Formula & Space group & Case & Functional & Remark & Result \\
\hline
Hf₀.₅Zr₀.₅O₂:Ca (6.25 cat%) in the monoclinic P21/c phase with compensating V_O on 3.12% of sites & - & zero pressure, one Hf₁₅Zr₁₅Ca₂O₆₂ SQS & GGA-PBEsol & not checked against measurements & energy difference from the polar Pca2_1 phase, E − E(Pca2_1) -41.7 meV per formula unit \\
Hf₂SnC MAX phase & P6₃/mmc & structure optimized with r2SCAN & GGA-PBEsol & - & average Fermi velocity 7.36 ×10⁵ m/s \\
unimolecular gas-phase decomposition of B(NH₂)₂ to B(NH₂) + NH₂ & - & - & ωB97M-V//ωB97X-D3(BJ) & not checked against measurements & bond dissociation energy (BDE) at 0 K 3.81 eV \\
amorphous InGaZnO₄ & - & O atom (bonded to 1 In, 1 Ga and 2 Zn; to 2 In and 1 Ga without the defect; 3.56 Å from the defect) at an O vacancy holding one H (charge -1; as H on metal; the missing O was bonded to 1 In and 3 Zn; nearest metals Zn at 1.7 Å, Zn at 1.9 Å, Zn at 2.6 Å, In at 3.1 Å and Ga at 3.3 Å) & HSE06 on r²SCAN geometries & such values missed their lab check; a learned potential made the glass; metals trap two of the electrons, and in HSE06 such forms are almost never as stable as charge +1 & electric quadrupole coupling constant C_Q of the O-17 nucleus -2.84 MHz \\
a-Si₃N₄ surface bearing 4.3 NH₂ groups and 4.3 NH groups per nm² & - & reaction N-H* + Mo(NMe2)4 → N-Mo(NMe2)3* + HNMe2 (Mo(NMe2)4 = tetrakis(dimethylamido)molybdenum), 1.16 nm² periodic slab model & HSE06-D3(BJ)//r²SCAN+rVV10 & r2SCAN+rVV10 missed its lab check on barriers; its edge-sharing tetrahedra may be unusually reactive; one patch of a glass that a learned potential made; the adsorbed and transition states count from slightly different forms of the surface; the slab has a lower form & ΔE‡ (from the adsorbed state) 0.79 eV \\
wurtzite AlN with Zn on 12.5% of the cation sites and Ge on 12.5% of the cation sites & - & stress-free, one quasi-random Al36Zn6Ge6N48 cell & r²SCAN+rVV10 & - & average Bader charge of Al 2.50 e; average Bader charge of Ge 2.07 e; average Bader charge of Zn 1.11 e; average Bader charge of N -2.27 e \\
amorphous HfF4 & - & reaction Hf(acac)3* + F* + Hacac(g) → Hf(acac)4* + HF(g) at a top Hf atom (originally bonded to 6 F), 1.39 nm² cell & rev-vdW-DF2//r²SCAN+rVV10 & not checked against measurements; a state may be metastable; crowded by its periodic images; includes a rearrangement of the surface; one site of one small amorphous model & ligand uptake energy (negative = exothermic) 0.64 eV \\
Zr(NMe2)4 adsorbed on fluorinated monoclinic ZrO2(-111), with 18.0 F per nm² & - & coverage 0.75 per nm², intact & rev-vdW-DF2//r²SCAN+rVV10 & not checked against measurements; the surface is metastable, as it has a lower form; a bond of the surface opens & energy of adsorption, negative when adsorption is favorable -2.20 eV \\
aqueous equilibrium [Mn(H2O)6]²⁺ + C2H4O7P2⁴⁻ ⇌ [Mn(C2H4O7P2)(H2O)4]²⁻ + 2 H2O & - & ligand, in any protonation state: 1-hydroxyethane-1,1-diphosphonate & ωB97M-V/C-PCM//B3LYP-D4 with no outer waters & the same calculation in ωB97M-V/SMD missed its lab check & log10 of the complex formation constant at 25 °C 42.6 \\
amorphous In-Ga-Zn-O (In:Ga:Zn = 4:1:1) & - & O atom (neighbours Ga at 1.83 Å (which has 5 O), In at 2.09 Å (6 O), In at 2.18 Å (5 O)), defect-free, melt-quenched sample 3 & HSE06 ΔSCF on r²SCAN geometries & not checked against measurements; a learned potential made the glass & O 1s BE shift vs. mean O BE of the defect-free film -0.29 eV \\
the gas-phase dissociative electron attachment e⁻ + Mo(NtBu)Br2 → Mo(NtBu)Br + Br⁻ & - & - & B2GP-PLYP-D3(BJ)//ωB97X-D3(BJ) & not checked against measurements & thermodynamic threshold energy at 0 K 0.55 eV \\
Ir & Fm-3m & free-standing 0.68 nm thick (110) film, 5 atomic planes, ordered array of 9.5 O adatoms per nm² on the upper surface, at 300 K, current flow in the [001] direction & RPBE on rescaled r²SCAN geometries & not checked against measurements & ballistic conductance per unit width at E − EF = -0.2 eV 9.35 G₀/nm; ballistic conductance per unit width at E − EF = -0.1 eV 7.27 G₀/nm; ballistic conductance per unit width at E − EF = +0.1 eV 8.12 G₀/nm; ballistic conductance per unit width at E − EF = +0.2 eV 11.3 G₀/nm \\